Computed values

Compound, Case, Functional, Remark, Overall reaction energy per atom removed [eV]
amorphous form of AlF3, "reaction Al* + 3 F* + HI(g) → Al vacancy + AlF2I(g) + HF(g) at a top Al atom (originally bonded to 5 F), 1.39 nm² cell", HSE06-D3(BJ)//r²SCAN+rVV10, r2SCAN+rVV10 missed its lab check on which materials etch; one site of one small amorphous model, 4.15